DFT results

Task: estimate the DFT (r2SCAN) result for Na2PtH6 (Fm-3m).
Answer: mean phonon frequency (Na) 149 cm-1, mean phonon frequency (Pt) 101 cm-1 and mean phonon frequency (H) 1153 cm-1

Task: estimate the r2SCAN+rVV10 result for ordered W0.25Mo0.75S2 (P-6m2).
Answer: mean phonon frequency (W) 177 cm-1, mean phonon frequency (Mo) 247 cm-1 and mean phonon frequency (S) 326 cm-1

Task: estimate the r2SCAN+rVV10 result for tristrontium dibismuthide (R-3).
Answer: mean phonon frequency (Sr) 97 cm-1 and mean phonon frequency (Bi) 68 cm-1

Task: estimate the DFT (r2SCAN) result for zinc oxide (R3m).
Answer: mean phonon frequency (Zn) 185 cm-1 and mean phonon frequency (O) 452 cm-1